Simulation summary

crystal; symmetry; theory; remark; largest local magnetic moment (spin contribution) [μB]
Ba₂IrPdO₆; Fm3̄m, no. 225; TM; "not the ground state; doubtful: a missing or small moment may come from starting with too little spin, or none"; 0.000